Compound	Space group	Theory	Result
LaCo₄Ge₆	I4̄2m, tetragonal	r²SCAN	ρλ figure of merit along the worst transport axis 80.1 ×10⁻¹⁶ Ω m²
V₂Ni₉Ga	P4/mmm, tetragonal	r²SCAN	ρλ figure of merit along the worst transport axis 36.5 ×10⁻¹⁶ Ω m²; spin polarization of the current 20 %
Sc2Pd4GaAl	P4/mmm	r²SCAN	ρλ figure of merit along the worst transport axis 10.2 ×10⁻¹⁶ Ω m²
Mo₂Cr₄Ge₃C₃	C2/c, monoclinic	r²SCAN	ρλ figure of merit along the worst transport axis 27.9 ×10⁻¹⁶ Ω m²
Ni4Sb3Se5	R3	r²SCAN	ρλ figure of merit along the worst transport axis 25.3 ×10⁻¹⁶ Ω m²
La₃AgZn₈	R3m, rhombohedral	r²SCAN	ρλ figure of merit along the worst transport axis 25.0 ×10⁻¹⁶ Ω m²
Sr4P	Fdd2	r²SCAN+rVV10	ρλ figure of merit along the worst transport axis 654 ×10⁻¹⁶ Ω m²; spin polarization of the current -57 %
RhB	Pnma, orthorhombic	r²SCAN	ρλ figure of merit along the worst transport axis 89.5 ×10⁻¹⁶ Ω m²